DFT results

With PBE, we obtain for a nanosheet of Hf2S3Se2TeZr an electron affinity (EA) of 4.98 eV.

Calculations on the point defect Ta_Hf (site 2 of 2) in Hf2Se3Te3Zr [P3m1] (site fraction 1/8) with PBE+D3(BJ) yield a substitution energy E_sub of 1.78 eV.

Calculations on ordered Cd0.25Hg0.25Zn0.5S [Pm] with PBEsol+D3 yield a m_h* (harmonic average over directions) of 0.261 m_0.

Calculations on rutile rhodium(IV) oxide(100) surface (film thickness 11.2 Å) with LDA yield a DOS near E_F (about ±0.2 eV) of 0.833 states/eV per atom.

Calculations on the (11-20) surface of SnGe2Se3 [P3m1] (6.0 Å film) with AM05 yield a VBM depth below vacuum of 4.54 eV.

With AM05, we obtain for ZnBi [Pbca] a DOS near E_F (about ±0.4 eV) of 0.134 states/eV per atom.

With PBEsol, we obtain for the point defect Ge_Al (site 2 of 2) in Al3CuIr2Ru2 [I-4m2] (Ge doping level: 16.7%) a lattice parameter a of 4.202 angstrom, a unit-cell parameter c of 11.90 angstrom, a doped-site bond distance d_avg, averaged over the 8 nearest neighbours of 2.560 angstrom and a relative change in mean atomic volume of 0.246 %.

Calculations on ordered Sn0.25Ge0.75 [P-4m2] with GFN1-xTB (tight binding) yield a volume of 26.1 Å³ per atom.

Calculations on AgAs2CuS2(100) surface [Pmn2_1] (film thickness 5.8 Å) with r²SCAN yield an electron affinity (EA) of 3.88 eV.

Calculations on CNNbW(010) surface [Cm] (film thickness 5.8 Å) with LDA yield a mean nearest-neighbour distance of 2.067 angstrom, a slab thickness between the outermost nuclei of 4.280 angstrom and a separation of the closest pair of atoms of 1.983 angstrom.

With MACE-MPA-0 (machine-learned potential), we obtain for Sc2TaNbO8 [I-4] (remark: doubtful: the cell and its end members may not have kept one structure) an alloy formation enthalpy from the I41/a parent compounds ScTaO4 and ScNbO4 of -0.091 meV per atom.

With PBEsol, we obtain for the (100) surface of SrZnNF [P4/nmm] (3.7 Å film) a mean nearest-neighbour distance of 2.185 angstrom, a slab thickness between the outermost nuclei of 2.465 angstrom and a separation of the closest pair of atoms of 2.014 angstrom.

Calculations on the point defect As_S (site 7 of 8) in S4SnZr [P3m1] (As doping level: 12.5%) with PBE+D3(BJ) yield a lattice parameter a of 3.617 angstrom, a unit-cell parameter c of 23.71 angstrom, a doped-site bond distance d_avg, averaged over the 3 nearest neighbours of 2.823 angstrom and a relative change in mean atomic volume of 0.091 %.

Calculations on the point defect Ni_Pt in half-Heusler BiLuPt (Ni doping level: 25%) with SCAN yield a DOS near E_F (about ±0.4 eV) of 0.061 states/eV per atom.

With PBE, we obtain for AuCuSn2(010) surface [Imm2] (film thickness 10.5 Å) a surface energy γ of 0.92 J/m2.

With LDA, we obtain for a neutral Al vacancy (site 2 of 3) in Zn2GaAl3O8 [Cm] (28-atom cell) (remark: doubtful: the moment doesn't fit the electron count, so bands are partly filled on this k-mesh) a net spin magnetic moment per cell of 2.749 μ_B and a highest spin magnetic moment among all atomic sites of 0.358 μ_B.

Calculations on ordered InAl0.5Ga0.5O3 [R3] with LDA yield a static relative permittivity of 13.0.

With PBE, we obtain for a nanosheet of HfSSe a calculated maximum gap around the Fermi energy of 0.836 eV and a calculated HOMO-LUMO gap of 0.836 eV.

Calculations on BiPdSb(001) surface [P-1] (film thickness 12.6 Å) with WC yield a DOS near E_F (about ±0.2 eV) of 0.508 states/eV per atom.

As measured, CuI (F-43m) has an electron affinity of 3 eV. Calculations on the (110) surface of gamma-CuI [F-43m] (6.3 Å film) with PBEsol yield an electron affinity (EA) of 4.01 eV.

With PBEsol, we obtain for ordered MgS0.25Se0.75 [P-6m2] a volume of 23.6 Å³ per atom.

With PBE, we obtain for CdPbSTe(11-20) surface [R3m] (film thickness 8.5 Å) a VBM depth below vacuum of 5.28 eV.

With optB88-vdW, we obtain for the (11-20) surface of akimotoite (MgSiO3) [R-3] (4.7 Å film) an electron affinity (EA) of 3.21 eV.

With PBE+D3(BJ), we obtain for a sheet of SnPtS2SeTe [Pm] (2 layers) an energy of cleavage of 0.51 J/m2.

With PBE, we obtain for MgCdIn4O8 [F-43m] a formation energy from the elements of -1.61 eV/atom.

With SCAN, we obtain for a neutral O vacancy (site 1 of 2) in PbSO3 [P21/m] (40-atom cell) a calculated maximum gap around the Fermi energy of 2.456 eV and a calculated HOMO-LUMO gap of 2.456 eV.

Calculations on the (010) surface of CdHgZnTe3 [Imm2] (6.7 Å film) with WC yield a VBM depth below vacuum of 5.08 eV.

Calculations on the point defect Zn_Cd (next to 4 Se) in Cd3Se2Te [P6_3mc] (site fraction 1/18) with r²SCAN yield a calculated maximum gap around the Fermi energy of 0.585 eV and a calculated HOMO-LUMO gap of 0.585 eV.

Calculations on the point defect N_S in Cu2S2Sr [I4/mmm] (site fraction 1/10) with PBEsol yield a lattice parameter a of 3.734 angstrom, a unit-cell parameter c of 12.03 angstrom, a doped-site bond distance d_avg, averaged over the 4 nearest neighbours of 2.007 angstrom and a relative change in mean atomic volume of -2.160 %.

With r²SCAN, we obtain for the point defect Al_Si (site 4 of 4) in ordered Zr0.5Ti0.5Si2 [Amm2] (site fraction 1/20) a substitution energy E_sub of -0.06 eV.

Calculations on the (100) surface of BiSbSe3 [Pnma] (5.8 Å film) with PBEsol+D3(BJ) yield a calculated smallest valence-to-conduction band gap at the same k-point of 1.187 eV.

With RPBE+D3, we obtain for half-Heusler lithium zinc nitride(110) surface (film thickness 5.2 Å) a VBM depth below vacuum of 3.93 eV.